Computed values

IrTi4Zr(100) surface [No. 12], 4.0 Å slab by BEEF-vdW -> density of states within about 0.2 eV of the Fermi energy 1.545 states/eV per atom
MoN2Ti3 [No. 12] by HISS -> computed energy gap 0.00 eV
C5Ti3VW [No. 160], neutral C-site vacancy (site 1 of 5), 40-atom supercell, referenced to the pure elements by HSE (remark: doubtful: it includes the strain energy of another functional's geometry) -> energy of formation -0.09 eV
C4NbTa3Ti [No. 8] by PET-OMat-S (machine-learned potential) -> bulk modulus B0 244 GPa
CoFe3 [No. 129] by HSE -> computed energy gap 0.00 eV
Cu2Se4Si(101) surface [No. 121], 14.2 Å slab by r²SCAN -> average nearest-neighbor distance 2.299 Å, film thickness t from the outermost nuclear positions 13.33 Å, minimum atomic pair distance r_min 2.247 Å
CrGa3Ti4(100) surface [No. 139], 6.4 Å slab by HSE -> density of states within about 0.2 eV of the Fermi energy 0.634 states/eV per atom
NNi2O3Pr2 [No. 69] by PBEsol+DMFT -> max. long-lived d moment (PM state) 0.314 Bohr magnetons, largest unscreened (instantaneous) d-shell local moment 1.042 Bohr magnetons, ratio of the quasiparticle effective mass to the band mass 1.931
Ba2La4Sb3O2 [I4/mmm], (101) surface, 14.5 Å film by GGA-PBEsol -> surface energy σ 0.78 J/m²
AuBaGa2(11-20) surface [No. 166], 8.8 Å slab by TM (remark: doubtful: it includes the strain energy of another functional's geometry) -> surface energy σ 0.80 J/m²
SiSO [I212121] by vdW-DF3-opt2 -> bulk modulus B0 35 GPa
Cr4V3W [No. 229] by GGA-PBEsol -> density of states within about 0.4 eV of the Fermi energy 0.798 states/eV per atom, V3W5–V3Cr5 mixing energy (Im-3m endmembers as reference) 6.859 meV per atom
Rh2O3(II)-type Fe2O3 [No. 60], O-site C (site 1 of 2), 1/24 substitution by GGA-PBEsol (remark: doubtful) -> substitution energy 4.17 eV
Al2In3NP4(010) surface [No. 8], 5.9 Å slab by HSE -> computed energy gap 1.54 eV
Ba2HO6Os [No. 8], neutral O-site vacancy (site 1 of 5), 30-site supercell by HSEsol (remark: not the ground state; doubtful) -> computed maximum gap around the Fermi energy 1.351 eV
CaCd2Cs2O4 [No. 12], O-site F (6-fold site), 1/12 substitution by LDA -> computed maximum gap around the Fermi energy 1.065 eV, computed electronic gap between occupied and empty levels 0.000 eV
Mn3Ni [No. 194] by r²SCAN -> atomic volume 10.3 Å³ per atom
Pb2SSe3Sn2 [No. 99], Se-site Bi (site 2 of 3), 1/12 substitution by LDA (remark: doubtful) -> net spin magnetization integrated over the cell 0.000 Bohr magnetons, maximum local spin moment 0.000 Bohr magnetons
AgAuCaY(110) surface [No. 216], 5.0 Å slab by r²SCAN -> vacuum work function 2.91 eV
CuGd3O6(110) surface [No. 2], 8.8 Å slab by HISS -> net spin moment 2.10 μB per atom
Al5Fe3(110) surface [No. 123], 10.4 Å slab by r2SCAN+rVV10 (remark: doubtful) -> net spin moment 0.35 μB per atom
Ti2Te3 [C2/m], (010) surface, 5.6 Å film by r2SCAN+SOC -> vacuum work function 4.42 eV
Au4Mg4Pd5 [No. 12], Au-site Hg (site 1 of 2), 12.5% Hg substitution by r2SCAN+rVV10 -> density of states within about 0.4 eV of the Fermi energy 0.327 states/eV per atom
S5Se5Sn4Ti [No. 156], Se-site Br (site 3 of 5), 1/15 substitution by LDA (remark: doubtful) -> net spin magnetization integrated over the cell 0.443 Bohr magnetons, maximum local spin moment 0.046 Bohr magnetons